We ran r²SCAN+rVV10 with PBEsol's Born charges and ε∞ on rutile TiO2 ((101) film clamped to the lattice of MoO2, space group P1, the ideal rutile cell's axes, single domain at 0 K and fixed strain) (remark: this method missed its lab check; undoped rutile TiO2 comes out much too soft) and found that its smallest principal value of the zero-frequency dielectric tensor is 80.5, its intermediate principal component of the diagonalized static dielectric tensor is 113 and its maximum static dielectric eigenvalue ε_max is 205.
We ran PBEsol on a perovskite cell of 4 SrTiO3 units with 1 of its titanium atoms replaced by hafnium ((111) film at 0% biaxial strain, space group P1, pseudocubic axes a ≤ b ≤ c, single domain at 0 K and fixed strain) (remark: the same calculation in r2SCAN+rVV10 missed its lab check; for one orientation of the dopants; the cell is polar, so this may be a frozen ferroelectric's response; omits the quantum motion that keeps real SrTiO3 non-polar) and found that its smallest principal value of the zero-frequency dielectric tensor is 51.6, its intermediate principal component of the diagonalized static dielectric tensor is 92.3 and its maximum static dielectric eigenvalue ε_max is 117.
We ran PBEsol on Ca2HfO4 (Ruddlesden-Popper) ((001) film at -2% biaxial strain, space group Pbca, the ideal Ruddlesden-Popper cell's axes a ≤ b, single domain at 0 K and fixed strain) (remark: not checked against measurements) and found that its smallest principal value of the zero-frequency dielectric tensor is 15.6, its intermediate principal component of the diagonalized static dielectric tensor is 19.7 and its maximum static dielectric eigenvalue ε_max is 21.4.
We ran PBEsol on anatase TiO2 with 5 Hf for Ti in 8 formula units (one quasi-random cell, stress-free, space group P2, the ideal anatase cell's axes a ≤ b, single domain at 0 K and fixed strain) (remark: the same calculation in r2SCAN+rVV10 missed its lab check) and found that its smallest principal value of the zero-frequency dielectric tensor is 17.1, its intermediate principal component of the diagonalized static dielectric tensor is 23.4 and its maximum static dielectric eigenvalue ε_max is 25.0.
We ran r²SCAN+rVV10 with PBEsol's Born charges and ε∞ on perovskite-phase CaTiO3 with La occupying 4 of the Ca sites and Ga occupying 4 of the Ti sites in 8 formula units (one quasi-random cell, stress-free, space group P1, pseudocubic axes a ≤ b ≤ c, single domain at 0 K and fixed strain) (remark: this method missed its lab check; the perovskite cell's tilts and polarity may come from its cation order; the cell is polar, so this may be a frozen ferroelectric's response; r2SCAN+rVV10 overestimates undoped CaTiO3's permittivity) and found that its smallest principal value of the zero-frequency dielectric tensor is 40.9, its intermediate principal component of the diagonalized static dielectric tensor is 63.5 and its maximum static dielectric eigenvalue ε_max is 88.2.
When a superlattice of alternating (001) layers of perovskite SrTiO3 and SrSnO3 (1 and 1 cation planes in turn, stress-free, space group P1, pseudocubic axes a ≤ b, single domain at 0 K and fixed strain) is calculated with PBEsol (remark: the same calculation in r2SCAN+rVV10 missed its lab check; functionals disagree on how polar it is; the cell is polar, so this may be a frozen ferroelectric's response; its symmetry isn't settled; omits the quantum motion that keeps real SrTiO3 non-polar), the smallest principal value of the zero-frequency dielectric tensor is 29.7, the intermediate principal component of the diagonalized static dielectric tensor is 57.1 and the maximum static dielectric eigenvalue ε_max is 87.5.
We ran r²SCAN+rVV10 with PBEsol's Born charges and ε∞ on TiO2 in the rutile structure with Al on 2 of the Ti sites and 1 O site left vacant in 16 formula units (lowest arrangement found, (001) film at +1% biaxial strain, space group Cm, the ideal rutile cell's axes a ≤ b, single domain at 0 K and fixed strain) (remark: this method missed its lab check; the rutile cell can't hold a distortion that may lower it; a very soft mode makes the permittivity uncertain normal to the film; functionals disagree over twofold along one direction; functionals disagree on whether it's polar; the cell is polar, so this may be a frozen ferroelectric's response; undoped rutile TiO2 comes out much too soft) and found that its smallest principal value of the zero-frequency dielectric tensor is 71.1, its intermediate principal component of the diagonalized static dielectric tensor is 203 and its maximum static dielectric eigenvalue ε_max is 790.
We ran LDA on bismuth- and fluorine-doped TiO2 anatase (1 Bi in place of titanium and 1 F in place of oxygen in 8 formula units) (lowest arrangement found, stress-free, space group Cm, the ideal anatase cell's axes a ≤ b, single domain at 0 K and fixed strain) (remark: the same calculation in r2SCAN+rVV10 missed its lab check; functionals give different space groups; the cell is polar, so this may be a frozen ferroelectric's response) and found that its smallest principal value of the zero-frequency dielectric tensor is 26.4, its intermediate principal component of the diagonalized static dielectric tensor is 35.6 and its maximum static dielectric eigenvalue ε_max is 90.2.
We ran r²SCAN+rVV10 with PBEsol's Born charges and ε∞ on Ba3Hf2O7 (Ruddlesden-Popper) ((001) film at +2% biaxial strain, space group I4/mmm, the ideal Ruddlesden-Popper cell's axes a ≤ b, single domain at 0 K and fixed strain) (remark: not checked against measurements; functionals give different space groups) and found that its smallest principal value of the zero-frequency dielectric tensor is 19.0, its intermediate principal component of the diagonalized static dielectric tensor is 50.5 and its maximum static dielectric eigenvalue ε_max is 50.9.
We ran LDA on a superlattice of alternating (110) layers of perovskite SrTiO3 and SrZrO3 (1 and 1 cation planes in turn, stress-free, space group P21, pseudocubic axes a ≤ b, single domain at 0 K and fixed strain) (remark: the same calculation in r2SCAN+rVV10 missed its lab check; the cell is polar, so this may be a frozen ferroelectric's response; omits the quantum motion that keeps real SrTiO3 non-polar) and found that its smallest principal value of the zero-frequency dielectric tensor is 26.2, its intermediate principal component of the diagonalized static dielectric tensor is 42.5 and its maximum static dielectric eigenvalue ε_max is 55.7.
When a perovskite cell of 8 SrTiO3 units with 1 of its strontium atoms replaced by barium (stress-free, space group R3, pseudocubic axes a ≤ b ≤ c, single domain at 0 K and fixed strain) is calculated with PBEsol (remark: the same calculation in r2SCAN+rVV10 missed its lab check; a very soft mode makes the permittivity uncertain along one axis; functionals disagree over twofold along one direction; functionals disagree on how polar it is; the cell is polar, so this may be a frozen ferroelectric's response; its symmetry isn't settled; omits the quantum motion that keeps real SrTiO3 non-polar), the smallest principal value of the zero-frequency dielectric tensor is 125, the intermediate principal component of the diagonalized static dielectric tensor is 285 and the maximum static dielectric eigenvalue ε_max is 285.
We ran r²SCAN+rVV10 with PBEsol's Born charges and ε∞ on Ba3Zr2O7 (Ruddlesden-Popper) ((001) film at +2% biaxial strain, space group Cmcm, the ideal Ruddlesden-Popper cell's axes a ≤ b, single domain at 0 K and fixed strain) (remark: not checked against measurements) and found that its smallest principal value of the zero-frequency dielectric tensor is 21.4, its intermediate principal component of the diagonalized static dielectric tensor is 77.7 and its maximum static dielectric eigenvalue ε_max is 84.9.